Computed values

Within r2SCAN, WRu5Si4 (space group P4/mmm) is found to have an average QTAIM atomic volume of W of 14.7 Å^3, an average QTAIM atomic volume of Ru of 15.2 Å^3 and an average QTAIM atomic volume of Si of 9.3 Å^3.